Computed values

Compound	Space group	lab value	Functional	Remark	E_form [eV per atom]
rhombohedral CoAl₄	R3̄m	CoAl4 (γ): formation enthalpy -161 kJ/mol	HSE06 hybrid DFT	doubtful: the run may have ended in a false, metastable or unconverged electronic or spin state	-0.10